Calculated properties

transition-state theory on r2SCAN+rVV10 gives a single Rh atom adsorbed at an A-type, square-microfaceted step of Cu(111) (remark: this method missed its lab check on barriers; the adatom is metastable, as it's lower once it enters or rearranges the surface; the prefactor is assumed, and may be tenfold off) a push-out rate per path for descending the step at 25 °C of 6.9e+10 s⁻¹.

transition-state theory on RPBE with PBEsol's prefactor gives a single Rh adatom at a B-type step on Rh(111) with 50% Ge in the edge row, at every other site (remark: the same calculation in r2SCAN+rVV10 missed its lab check on barriers; the adatom is metastable, as it's lower once it enters or rearranges the surface; the added element's arrangement is assumed; the prefactor is assumed, and may be tenfold off; only a scale, as the barrier is under 3 kT) a push-out rate per path for descending the step at 100 °C of 1.5e+11 s⁻¹, a push-out rate per path for descending the step at 250 °C of 3.3e+11 s⁻¹ and a push-out rate per path for descending the step at 400 °C of 4.9e+11 s⁻¹.